r2SCAN+rVV10 gives Ru(EtCp)2 adsorbed on bare W(110) (coverage 0.88 per nm², intact) (remark: this method missed its lab check; partly dissociated, with a bond stretched by over 18%) an adsorption energy (negative if bound) of -4.47 eV.
r2SCAN+rVV10//rev-vdW-DF2 gives N2H4 adsorbed on the Ru(10-15) surface with 1.8 preadsorbed Cp ligands per nm² (1.69 nm² surface supercell) (remark: the same calculation in rev-vdW-DF2 missed its lab check on clean surfaces) an adsorption energy E_ads (negative = bound) of -1.92 eV.